* ZrAl4 [Cmmm]: r2SCAN formation energy -0.4 eV/atom
* HgTaF7 [Cmcm]: r2SCAN calculated band gap 4.1 eV
* ScBe3AlC3(10-17) surface [R3m, rhombohedral]: r2SCAN (remark: may be polar) surface energy 1.9 J/m2
* InNbTeO5(TeO3) [Pca21]: HSE06 calculated least direct gap 3.97 eV
* NaLuTiO4 [Pnma]: r2SCAN density 5.37 g/cm³, energy above competing phases 12 meV/atom, cohesive energy 6.31 eV/atom
* SrBi2O6 [P-31m, trigonal], neutral oxygen vacancy (V_{O}), at the O-rich extreme: r2SCAN formation energy 1.9 eV
* α-AgGaO2 [R-3m]: r2SCAN formation energy -1.4 eV/atom
* CsScF3 [R-3m, rhombohedral]: r2SCAN+rVV10 net magnetic moment 0.0 μB/atom
* SmPt2Si2 [P4/nmm, tetragonal]: r2SCAN density 11.33 g/cm³, energy above competing phases -85 meV/atom, states at Fermi level 0.45 per eV per atom
* Tl2Sr3Pb2F12 [Cm, monoclinic]: r2SCAN density 6.15 g/cm³, cohesive energy 4.54 eV/atom
* Be in 10 nm of Ga18In18N36: VASP (HSE06 on PBE+U geometries) level above the valence edge 0.7542 eV, log10 of the SRH lifetime -9.52 s, log10 of the internal quantum efficiency at 10 A/cm² -2.52 %
* Zn2ZrTiN4 [Pm, monoclinic]: r2SCAN volume 11 Å³/atom
* La2MoO4(Te2O5)(TeO3) [Pnma, orthorhombic], (100) surface: HSE06, with the vacuum from r2SCAN+rVV10 ionisation energy by HSE06 7.62 eV, electron affinity by HSE06 at the most stable face 3.32 eV
* Ba2V2O7 [P-1]: r2SCAN volume 16 Å³/atom
* ZrAu2Hg(111) surface [Fm-3m, cubic]: r2SCAN work function 4.7 eV
* C-doped Al5Ga31N36: HSE06 momentum matrix elements and transition energies radiative electron capture coefficient 0.556 10⁻¹³ cm³/s